Computed values

Crystal & Symmetry & Case & Theory & Remark & Result \\
\hline
Ta$_{3}$Ni & Pm$\bar{3}$n, cubic & point defect Sc$_{Ta}$, on 1 of 24 sublattice sites & WC & - & density of states within about 0.4 eV of the Fermi level 0.907 states/eV per atom \\
HfMn$_{2}$P$_{2}$ & I4/mmm, tetragonal & - & PET-OMat-S (machine-learned potential) & - & elastic constant C44 105.3 GPa; Poisson's ratio (Hill average) 0.289; longitudinal speed of sound in a polycrystal 6.006 km/s; transverse speed of sound in a polycrystal 3.271 km/s; elastic Debye temperature 460.7 K \\
MgZr6Sn & P-6m2 & Pb substituting for Sn, 1 in 6 & WC & - & density of states within about 0.4 eV of the Fermi level 0.960 states/eV per atom \\
MgCo$_{4}$Ga$_{3}$ & R$\bar{3}$m, rhombohedral & - & MS-B86bl & - & density of states within about 0.4 eV of the Fermi level 0.342 states/eV per atom \\
MgSc2Hf & R-3m & (11-20) surface, 11.1 Å film & DFT-HSE06 & - & density of states within about 0.2 eV of the Fermi level 0.843 states/eV per atom \\
BeZn$_{4}$S$_{5}$ & R3m, rhombohedral & (11$\bar{2}$0) slab, film thickness 3.7 Å & DFT-HSE06 & - & ionization energy 7.0 eV \\
NbWMoCo$_{5}$ & Amm2, orthorhombic & point defect V$_{Mo}^{×}$, vs. pure elements, 32 atoms/cell & DFT-HSE06 & doubtful: it includes the strain energy of another functional's geometry & formation energy 0.6 eV \\
SrAg$_{4}$In$_{8}$ & C2/m, monoclinic & point defect In$_{Ag}^{×}$, 26-atom supercell & DFT-r2SCAN & - & mean outward shift of the defect site's first shell of neighbours 0.084 Å; largest shift of a host atom 0.125 Å \\